Calculated properties

According to SOGGA, a neutral Si vacancy in La2Cu3Si (P63/mmc) (36-atom cell) has an electronic DOS in a window of about ±0.4 eV centered on the Fermi energy of 0.504 states/eV per atom.

According to r2SCAN+rVV10, a neutral Ta vacancy (14-fold site) in Ta3Ru4Cu (Pmmm) (32-atom cell) has an electronic DOS in a window of about ±0.4 eV centered on the Fermi energy of 0.489 states/eV per atom.

At the r2SCAN level, NbCo2Sn (Pmma) (remark: doubtful) shows an electronic DOS in a window of about ±0.4 eV centered on the Fermi energy of 0.500 states/eV per atom, a spin polarization near the Fermi level of 56.14 % and a highest spin magnetic moment among all atomic sites of 1.441 μ_B.

According to r2SCAN+rVV10, a rhenium-on-titanium substitution in 1T-TiSe2 (11.1% Re-doped) has an electronic DOS in a window of about ±0.4 eV centered on the Fermi energy of 0.286 states/eV per atom and a spin polarization near the Fermi level of -3.10 %.